DFT results

RPBE on r2SCAN+rVV10 geometries predicts that a shorted capacitor of polar (Pca21) Hf0.5Zr0.5O2 (001) between Ti-ended TiN(111) electrodes (8 cation planes thick, ordered alloy, rock-salt TiN strained to fit the film, abrupt single-domain model, polarization counted from cubic fluorite, with 1/2 F added for each outermost cation at its top interface) (remark: not checked against measurements) has an areal energy difference ΔE/A (polarised up minus polarised down) of -0.16 J m⁻².